diffusion of the pair of substitutional Mo and a vacancy on Si sites along the Σ11 (113)[1-10] symmetric tilt grain boundary in fluorite NiSi2 by r2SCAN meta-GGA (remark: not checked against measurements; not relaxed in its magnetic state) => migration barrier in the easiest direction minus the bulk's -0.22 eV, migration barrier in the easiest direction minus the bulk's, plus the segregation energy -0.60 eV